{"formula": "the reaction MoF2* → MoF* + F* on Mo(110) precovered with 10.7 C per nm²", "case": "1.12 nm² cell", "xc": "r²SCAN+rVV10//rev-vdW-DF2", "remark": "the same calculation in rev-vdW-DF2 missed its lab check on clean surfaces' barriers; the surface itself rearranges; the layer rearranges into a lower form than its reference; the layer has a lower arrangement that the search missed; the layer rearranges into a higher form than its reference, and a lower one may exist; may include a further rebuilding of the surface; the saddle is mainly another motion than the bond's breaking", "reverse activation barrier from the separately adsorbed products [eV]": 0.12}